Simulation summary

crystal; system; theory; remark; result
theta-phase CuAl2, (101)[010] symmetric tilt GB, Co on Cu site; energetically preferred site, 0.92 nm² of boundary area per solute atom; r²SCAN; a lower structure of the clean boundary exists; "shortest Co-Al distance from the solute 2.32 Å; shortest Co-Cu distance from the solute 2.43 Å; Bader charge of the Co solute -3.69 e; Voronoi volume of the Co solute 11.3 Å³"
Co substituting for Rh at the Σ5 (310)[001] symmetric tilt grain boundary in RhAl with the CsCl structure; energetically preferred site, 0.84 nm² of boundary area per solute atom; r²SCAN; -; "shortest Co-Al distance from the solute 2.46 Å; shortest Co-Rh distance from the solute 2.46 Å; Hirshfeld magnetic moment of the Co solute 1.33 μB; Voronoi volume of the Co solute 13.8 Å³"